Compound	Method	Result
film of CrSi2 (10-10) on CuGaSe2 (110)	r2SCAN+rVV10	shortest nearest-neighbour distance across the interface 2.29 Å
film of Be (0001) on orthorhombic SrZrO3 (010)	r2SCAN+rVV10	shortest nearest-neighbour distance across the interface 1.58 Å; potential step due to the interface dipole 2.15 eV